Computed values

crystal & method & ΔH$_f$ [eV atom⁻¹] \\
\hline
wurtz-stannite Li$_2$CdGeS$_4$ & GGA-PBE & -0.87 \\